Simulation summary

According to HSE06, on the structure from r2SCAN, Sc2Ti2O7 (space group C2/m) has an optical dielectric constant ε∞ calculated with HSE06 of 3.95.
At the HSE06, on the structure from r2SCAN+U level, HfV2O6 (space group C2/m) shows an optical dielectric constant ε∞ calculated with HSE06 of 4.09.
According to HSE06, on the structure from r2SCAN+rVV10, Ruddlesden-Popper Ba2ZrO4 has an optical dielectric constant ε∞ calculated with HSE06 of 3.95.
At the HSE06, on the structure from r2SCAN+rVV10 level, C3O6N8 (space group P21212) shows an optical dielectric constant ε∞ calculated with HSE06 of 2.66.
According to HSE06, on the structure from r2SCAN, barium zincate (space group P3121) has an optical dielectric constant ε∞ calculated with HSE06 of 3.60.
According to HSE06, on the structure from r2SCAN+rVV10, LiBSe2 (space group I-42d) has an optical dielectric constant ε∞ calculated with HSE06 of 5.69.
According to HSE06, on the structure from r2SCAN, Rb2W2O7 (space group P21/c) has an optical dielectric constant ε∞ calculated with HSE06 of 3.56.
According to HSE06, on the structure from r2SCAN, BaCdO2 (space group Pnma) has an optical dielectric constant ε∞ calculated with HSE06 of 4.31.